DFT results

monoclinic HfO2 in P21/c, interstitial Ti, charge 0, atom: Hf with 7 O at 2.10 to 2.30 Å and 1 Ti at 2.51 Å, 2.5 Å from the defect by DFT-r2SCAN (remark: the ground state's spin is unsure) → QTAIM atomic charge of Hf in the ground state 2.40 e